{"compound": "dissociative attachment process e + TiCl2I → Cl⁻ + TiClI in the gas phase", "method": "CCSD(T)//ωB97X-D3(BJ)", "remark": "not checked against measurements", "thermochemical threshold energy at 0 K [eV]": 0.98}